formula & symmetry & case & functional & remark & result \\
\hline
Ti3VC2N2 & Cm & (010) surface, 4.5 Å film & PBEsol & - & γ$_{surf}$ 3.39 J m⁻² \\
triclinic Y$_6$As$_2$Sb$_3$Bi & P-1, no. 2 & neutral vacant Y site (VY) (next to 2 As, 1 Bi and 3 Sb), 36-atom cell, from the pure elements & LDA & doubtful: it includes the strain energy of another functional's geometry & E$_{form}$ 5.25 eV \\